{"compound": "chalcopyrite AIS", "space_group": "I-42d", "system": "(1 1 0) facet, 4.1 Å thick film", "method": "HSE06@PBE", "calculated direct band gap [eV]": 3.031, "lab value": "bulk AgInS2 (chalcopyrite, I-42d): band gap 1.9 eV"}
{"compound": "HfSnS4", "space_group": "Pc", "system": "(010) surface, 6.3 Å film", "method": "PBE0@PBE", "calculated direct band gap [eV]": 2.333}
{"compound": "wurtzite magnesium telluride", "space_group": "P63mc", "system": "(11-20) facet, 6.8 Å thick film", "method": "GLLB-SC", "calculated direct band gap [eV]": 5.119, "lab value": "bulk MgTe (β, wurtzite, P63mc): band gap 3.49 eV (direct)"}
{"compound": "YTeCl", "space_group": "P63mc", "system": "(11-20) surface, 4.2 Å film", "method": "HSE06@PBE", "calculated direct band gap [eV]": 2.926}
{"compound": "GaIn5P6", "space_group": "P31m", "system": "(10-10) facet, 12.5 Å thick film", "method": "GGA-PBE", "calculated direct band gap [eV]": 1.171}
{"compound": "NaLiAl2S4", "space_group": "P3m1", "method": "HSE06@PBE", "calculated direct band gap [eV]": 1.393}
{"compound": "ZrGeO4", "space_group": "I-4m2", "system": "(100) surface, 7.7 Å film", "method": "r²SCAN", "calculated direct band gap [eV]": 3.494}
{"compound": "ZnO", "space_group": "F-43m", "system": "(110) surface, 6.5 Å film", "method": "PBE0@PBE", "calculated direct band gap [eV]": 3.701, "lab value": "bulk ZnO (zinc blende, F-43m): band gap 3.27 eV"}